Within HSE06, Ni on Al's site in wurtzite AlN (P63mc) (charge +1, spin 1, about C3v symmetry, nucleus: Al with 4 N at 1.89 Å, 5.03 Å from the atom with the most spin) (remark: may be spin-contaminated; the isotropic part lacks core polarization) is found to have a principal ²⁷Al hyperfine value (smallest in size) of -1.47 MHz, a principal ²⁷Al hyperfine value (middle in size) of -1.59 MHz and a principal ²⁷Al hyperfine value (largest in size) of -1.59 MHz.
The C-Ge pair (C_{Al}–Ge_{Al}) in alpha-alumina (charge -1, spin 1/2, about C3 symmetry, nucleus: Al with 6 O at 1.84 to 1.98 Å, 3.1 Å from the atom with the most spin, mean of 3 alike) was studied in HSE06 (remark: this charge is never the stable one; the isotropic part lacks core polarization), where its principal ²⁷Al hyperfine value (smallest in size) equals 3.55 MHz, its principal ²⁷Al hyperfine value (middle in size) equals 3.86 MHz and its principal ²⁷Al hyperfine value (largest in size) equals 5.70 MHz.